According to transition-state theory on HSE06-D3(BJ)//r²SCAN+rVV10, the reaction Mo(PhEt)2 → Mo(PhEt)* + PhEt (Mo(PhEt)2 = bis(ethylbenzene)molybdenum) on (101) face of α-cristobalite (SiO2) bearing 4.9 chlorine atoms per square nanometer (1.63 nm² cell, gas at 10 Pa) (remark: r2SCAN+rVV10 missed its lab check on sticking probabilities; a higher saddle may lie on the way; a lower path may exist; an upper limit) has an activation energy of the reaction from the adsorbed state, from the local Arrhenius slope at 250 °C of 2.55 eV, a log k (base 10, k in s⁻¹) for the surface reaction from the adsorbed state at 250 °C of -11.1 and a base-10 logarithm of the reactive sticking coefficient, 250 °C of -23.1.
At the transition-state theory on rev-vdW-DF2//r²SCAN+rVV10 level, the reaction [C4H9S]* + Ta(NtBu)(NMe2)3 → NMe2* + [C4H9S]Ta(NtBu)(NMe2)2 (Ta(NtBu)(NMe2)3 = (tert-butylimido)tris(dimethylamido)tantalum) at a full inhibitor layer of butanethiol (bound by BuSH → C4H9S* + ½ H2; 6.1 per nm²) on bare Cu(111) surface (1.48 nm² cell, gas at 10 Pa) (remark: not checked against measurements; a surface atom is drawn up, over an unknown barrier; an inhibitor lifts off the surface, over an unknown barrier; from a constrained structure, not a true saddle; with estimated vibrations) shows an activation energy of the reaction from the adsorbed state, from the local Arrhenius slope at 250 °C of 2.91 eV, a log k (base 10, k in s⁻¹) for the surface reaction from the adsorbed state at 250 °C of -17.6 and a base-10 logarithm of the reactive sticking coefficient, 250 °C of -33.4.
According to transition-state theory on rev-vdW-DF2//r²SCAN+rVV10, the reaction Ru(tmm)(CO)3 → Ru(tmm)(CO)2* + CO (Ru(tmm)(CO)3 = tricarbonyl(trimethylenemethane)ruthenium) at a full inhibitor layer of aniline (bound by aniline → aniline*; 3.3 per nm²), less one molecule per cell, on amorphous HfO2 with 6.7 F per nm² (1.19 nm² cell, gas at 10 Pa) (remark: not checked against measurements; one patch of a glass that a learned potential made; the slab has a lower form; with estimated vibrations) has an activation energy of the reaction from the adsorbed state, from the local Arrhenius slope at 250 °C of 1.94 eV, a log k (base 10, k in s⁻¹) for the surface reaction from the adsorbed state at 250 °C of -6.0, a log10 of the backward rate constant (s⁻¹) at 250 °C of 10.3 and a base-10 logarithm of the reactive sticking coefficient, 250 °C of -18.5.
According to transition-state theory on optB88-vdW//r²SCAN+rVV10, the reaction MoO2(acac)2 → C10H13MoO6* + H* (by C-H scission; MoO2(acac)2 = bis(acetylacetonato)dioxomolybdenum) at a full inhibitor layer of acetylacetone (enol) (bound by Hacac → C5H7O2* + ½ H2; 2.7 per nm²), less one molecule per cell, on bare W(110) surface (1.48 nm² cell, gas at 10 Pa) (remark: not checked against measurements; with estimated vibrations) has an activation energy of the reaction from the adsorbed state, from the local Arrhenius slope at 250 °C of 0.48 eV, a log k (base 10, k in s⁻¹) for the surface reaction from the adsorbed state at 250 °C of 8.5, a log10 of the backward rate constant (s⁻¹) at 250 °C of 8.3 and a base-10 logarithm of the reactive sticking coefficient, 250 °C of 0.0.
According to transition-state theory on r²SCAN+rVV10, the reaction Ru(dmpd)* + H2 → RuH(dmpd)* + H* (with that H on an atom that held the fragment) on amorphous Si3N4 with 4.3 NH2 and 4.3 NH per nm², carrying the product of N-H* + Ru(dmpd)2 → N-Ru(dmpd)* + Hdmpd (1.16 nm² cell, gas at 10 Pa) (remark: not checked against measurements; its edge-sharing tetrahedra may be unusually reactive; one patch of a glass that a learned potential made; the precursor's own reaction is doubtful; the slab has a lower form) has an activation energy of the reaction from the adsorbed state, from the local Arrhenius slope at 250 °C of 0.49 eV, a log10 of the forward prefactor in s⁻¹ at 250 °C, with the adsorbed state as the initial state of 13.0, a log k (base 10, k in s⁻¹) for the surface reaction from the adsorbed state at 250 °C of 8.3, a log10 of the backward rate constant (s⁻¹) at 250 °C of 7.6 and a log10(r_fwd / s⁻¹) per site at 250 °C, reverse reaction neglected of -1.4.
According to transition-state theory on r²SCAN+rVV10, the reaction Hf(MeCp)2Me2 → HfC7H10* + C6H7* + CH3* (in which further bonds part too; Hf(MeCp)2Me2 = dimethylbis(methylcyclopentadienyl)hafnium) on bare Ru(0001) surface (1.57 nm² cell, gas at 10 Pa) (remark: this method missed its lab check on sticking probabilities; a higher saddle may lie on the way; a lower path may exist; other bonds change too; the adsorbed molecule has a nearly broken bond; the saddle may be that of another motion) has an activation energy of the reaction from the adsorbed state, from the local Arrhenius slope at 250 °C of 0.11 eV, a log10 of the forward prefactor in s⁻¹ at 250 °C, with the adsorbed state as the initial state of 13.1 and a log k (base 10, k in s⁻¹) for the surface reaction from the adsorbed state at 250 °C of 12.0.
According to transition-state theory on rev-vdW-DF2//r²SCAN+rVV10, the reaction [C4H4N]* + Mo(CO)6 → [C4H4N]Mo(CO)5* + CO at a full inhibitor layer of pyrrole (bound by pyrrole → C4H4N* + ½ H2; 3.9 per nm²) on pristine TiN(100) (1.78 nm² cell, gas at 10 Pa) (remark: not checked against measurements; an unconfirmed saddle; with estimated vibrations) has an activation energy of the reaction from the adsorbed state, from the local Arrhenius slope at 250 °C of 1.27 eV, a log k (base 10, k in s⁻¹) for the surface reaction from the adsorbed state at 250 °C of 0.9 and a base-10 logarithm of the reactive sticking coefficient, 250 °C of -14.8.
At the transition-state theory on r²SCAN+rVV10 level, the reaction Ru(tmm)(CO)3 → Ru(tmm)(CO)2* + CO* (Ru(tmm)(CO)3 = tricarbonyl(trimethylenemethane)ruthenium) at a full inhibitor layer of butylphosphonic acid (bound by BuPO3H2 → PC4H10O3* + ½ H2; 5.4 per nm²) on bare Co(0001) (1.47 nm² cell, gas at 10 Pa) (remark: not checked against measurements; a surface atom is drawn up, over an unknown barrier; from a constrained structure, not a true saddle; with estimated vibrations) shows an activation energy of the reaction from the adsorbed state, from the local Arrhenius slope at 250 °C of 3.97 eV, a log10 of the forward prefactor in s⁻¹ at 250 °C, with the adsorbed state as the initial state of 12.5, a log k (base 10, k in s⁻¹) for the surface reaction from the adsorbed state at 250 °C of -25.8 and a base-10 logarithm of the reactive sticking coefficient, 250 °C of -41.2.